{"formula": "Ge1 Hf1 O6 Zr1", "sg": "P3m1", "xc": "r²SCAN+rVV10", "hole effective mass mh* harmonically averaged over directions [m_0]": 1.038}
{"formula": "Cu1 Ga1 O6 Si2", "sg": "R3", "xc": "TASK", "remark": "doubtful", "hole effective mass mh* harmonically averaged over directions [m_0]": 4.971}
{"formula": "K2NiF4-type distrontium titanate", "case": "+0.5% biaxial strain in the (001) plane", "xc": "PBEsol", "hole effective mass mh* harmonically averaged over directions [m_0]": 1.452, "energy relative to the unstrained structure [meV per atom]": 0.476, "mean in-plane normal stress in the tension-positive convention [GPa]": 1.337}
{"formula": "As4 Sn3", "sg": "P-43m", "case": "at 3 GPa", "xc": "PBEsol+D3", "remark": "doubtful: the gap is so narrow that the bands may be inverted", "hole effective mass mh* harmonically averaged over directions [m_0]": 0.299}
{"formula": "CaPbTe2", "sg": "P4/mmm", "xc": "r2SCAN", "hole effective mass mh* harmonically averaged over directions [m_0]": 0.142, "Voigt–Reuss–Hill shear modulus [GPa]": 24.72, "aggregate Young's modulus Y (VRH) [GPa]": 61.77, "elastic stiffness coefficient c11 [GPa]": 74.99, "elastic stiffness coefficient c12 [GPa]": 39.46}
{"formula": "tetragonal rutile tin(IV) oxide", "case": "+3% biaxial strain in the (100) plane, other dimensions held", "xc": "r2SCAN", "remark": "doubtful: two programs disagree under PBEsol", "hole effective mass mh* harmonically averaged over directions [m_0]": 1.560, "energy relative to the unstrained structure [meV per atom]": 31.48}
{"formula": "ordered Ga0.4Sc0.6N", "sg": "C2/m", "xc": "PBEsol", "hole effective mass mh* harmonically averaged over directions [m_0]": 0.471}
{"formula": "As1 K3 P2", "sg": "C2/c", "case": "+1.6% uniaxial strain along [100], other dimensions held", "xc": "HSE06", "remark": "doubtful", "hole effective mass mh* harmonically averaged over directions [m_0]": 2.116}